Calculated properties

Calculations on TaPt$_{3}$Se$_{8}$ (C2/m, monoclinic) (under an applied pressure of 2 GPa) with rVV10 yield a density of states within about 0.4 eV of the Fermi level of 0.360 states/eV per atom. Calculations on Mn$_{3}$Pt$_{4}$Ni$_{4}$ (Immm, orthorhombic) ((001) plane strained biaxially by -2.25%, remaining dimensions unchanged) with r2SCAN meta-GGA (remark: not the ground state) yield a density of states within about 0.4 eV of the Fermi level of 0.833 states/eV per atom, a spin polarisation near the Fermi level of -10.81 % and a largest spin moment on one atom of 3.665 μB. Calculations on Mo6Ru7 (R-3m) with optB88-vdW yield a density of states within about 0.4 eV of the Fermi level of 1.094 states/eV per atom. With r²SCAN+rVV10, we obtain for Rh$_{2}$Pt$_{2}$Ni$_{3}$Al$_{7}$ (P4/mmm, tetragonal) a density of states within about 0.4 eV of the Fermi level of 0.352 states/eV per atom. Calculations on Ag$_{3}$Rh$_{3}$Co$_{6}$Al$_{4}$ (Cm, monoclinic) with DFT (PBEsol) yield a density of states within about 0.4 eV of the Fermi level of 0.849 states/eV per atom, a spin polarisation near the Fermi level of -59.04 % and a largest spin moment on one atom of 1.823 μB. Calculations on Ta$_{2}$NbGe$_{3}$C$_{6}$ (P3m1, trigonal) with MGGAC yield a density of states within about 0.4 eV of the Fermi level of 0.293 states/eV per atom. Calculations on Ru3GaGe2 (P63/mmc) with r2SCAN meta-GGA yield a density of states within about 0.4 eV of the Fermi level of 1.159 states/eV per atom and an energy relative to the P6/mmm order with 60% unlike pairs of 90.81 meV/atom. Calculations on AuMnZrS$_{4}$ (Imma, orthorhombic) with mBEEF yield a density of states within about 0.4 eV of the Fermi level of 0.268 states/eV per atom, a spin polarisation near the Fermi level of 89.01 % and a largest spin moment on one atom of 3.998 μB.